| Compound | Symmetry | Case | Method | Remark | Enthalpy of formation [eV/atom] | measured |
|---|---|---|---|---|---|---|
| Si6C5 | C2/m | - | DFT-PBEsol | - | 0.56 | - |
| GaBP2 | R3m | - | PET-OMAD-S (machine-learned potential) | - | -0.18 | - |
| InGa5As3Sb3 | Cm | - | SevenNet-0 (machine-learned potential) | - | -0.21 | - |
| Mn6PbGe | P4/mmm | - | revPBE | not the ground state; doubtful: it includes the strain energy of another functional's geometry | 0.23 | - |
| La2ScAlO6 | P-6m2 | - | MACE-MPA-0 (machine-learned potential) | - | -3.44 | - |
| LuCoGa5 | P4/mmm | - | DFT (r2SCAN) | doubtful: it includes the strain energy of another functional's geometry | -0.44 | - |
| Eu3GeSi | Cmmm | - | PBE+U | - | -0.47 | - |
| NaMnZr2F11 | C2/m | - | PBE+U | - | -3.79 | - |
| HfZrSnSe6 | - | 2D slab | r2SCAN+rVV10 | doubtful: it includes the strain energy of another functional's geometry | -1.06 | - |
| Ni2Ge | P63/mmc | - | DFT-PBEsol | - | -0.34 | Ni2Ge (Pnma): formation enthalpy -111 kJ/mol |
| Ga2InB3P6 | P3m1 | - | PET-OMAD-S (machine-learned potential) | doubtful: it includes the strain energy of another functional's geometry | 0.17 | - |
| Cd4Mg2S3Se3 | P-3m1 | - | RPBE | doubtful: it includes the strain energy of another functional's geometry | -0.76 | - |